## Ga4Rh2NiCa [R-3m]
DFT-r2SCAN results
resistivity × MFP, worst axis: 42.6 ×10⁻¹⁶ Ω m²

## PbAgSm [P63mc]
DFT-r2SCAN results
resistivity × MFP, worst axis: 146 ×10⁻¹⁶ Ω m²

## PtLaCaSi3 [Fmmm]
DFT-r2SCAN results
resistivity × MFP, worst axis: 91.2 ×10⁻¹⁶ Ω m²

## Pd5Ni4 [I4/mmm]
DFT-r2SCAN results
resistivity × MFP, worst axis: 10.6 ×10⁻¹⁶ Ω m²
degree of spin polarization of the current: 51 %

## SnAu5Sc6 [Immm]
DFT-r2SCAN results
resistivity × MFP, worst axis: 20.0 ×10⁻¹⁶ Ω m²

## Ti4Pd [I4/mmm]
DFT-r2SCAN results
resistivity × MFP, worst axis: 19.6 ×10⁻¹⁶ Ω m²

## FeB-type HfB [Pnma]
DFT-r2SCAN results
resistivity × MFP, worst axis: 18.5 ×10⁻¹⁶ Ω m²

## Mn3Er2Si5 [P4/mnc]
DFT-r2SCAN results
resistivity × MFP, worst axis: 63.2 ×10⁻¹⁶ Ω m²
degree of spin polarization of the current: 7 %

## Nb2Ti3Zr2 [C2/m]
DFT-r2SCAN results
resistivity × MFP, worst axis: 15.6 ×10⁻¹⁶ Ω m²
degree of spin polarization of the current: -4 %

## Zn9LaCa2 [R-3m]
DFT-r2SCAN results
resistivity × MFP, worst axis: 20.3 ×10⁻¹⁶ Ω m²

## InZn5Sc6 [Immm]
DFT-r2SCAN results
resistivity × MFP, worst axis: 17.3 ×10⁻¹⁶ Ω m²

## ordered Mg0.5Zn0.5Au [P63/mmc]
DFT-r2SCAN results
resistivity × MFP, worst axis: 12.7 ×10⁻¹⁶ Ω m²

## Mo3Zr4 [P6/mmm]
DFT-r2SCAN results
resistivity × MFP, worst axis: 12.6 ×10⁻¹⁶ Ω m²

## AgCu3Pd12 [P4/mmm]
DFT-r2SCAN results
resistivity × MFP, worst axis: 7.69 ×10⁻¹⁶ Ω m²

## Pb2TcTh6 [P-62m]
DFT-r2SCAN results
resistivity × MFP, worst axis: 28.4 ×10⁻¹⁶ Ω m²

## NiCa3P4 [Immm]
DFT-r2SCAN results
resistivity × MFP, worst axis: 198 ×10⁻¹⁶ Ω m²